Computed values

Q: What does r²SCAN give for W at the Σ3 (112) symmetric tilt boundary with a [1-10] tilt axis in fcc iridium (substituting for Ir, 1.38 solute atoms per nm²) (remark: the solute's site lies off the boundary plane)?
A: The minimum W-Ir internuclear distance is 2.65 Å, the Bader-analysis charge state of the tungsten solute (negative = electrons gained) is 1.35 e and the segregation-induced normal expansion of the grain boundary, relative to the undecorated boundary is 0.01 Å.